1. low-density amorphous InGaZnO4 (4.75 g/cm³), O atom (bonded to 2 In and 2 Zn at 1.99 to 2.18 Å), defect-free, quenched sample 7: LAK on r²SCAN geometries (remark: such values missed their lab check; a learned potential made the glass) ¹⁷O quadrupole coupling constant (C_Q) 2.56 MHz